Computed values

DFT-LDA run on ZnCd₂Te₃ (Imm2, no. 44) finished: mean atomic volume = 31 Å³/atom